Simulation summary

DFT (r2SCAN) gives the 11 O atoms (those within 4 Å of the defect) at interstitial H (charge -1; as H on metal; nearest metals In at 1.9 Å, In at 2.1 Å, Ga at 3.1 Å, Zn at 3.3 Å and Zn at 3.5 Å) in amorphous InGaZnO4 of low density (5.24 g/cm³) (remark: not checked against measurements; a learned potential made the glass; usually not the lowest form at this charge; without the cell's charged background, about 0.2 eV higher per unit of positive charge) a mean O 1s binding energy shift in the initial-state approximation, relative to the same atoms without the defect of -0.19 eV.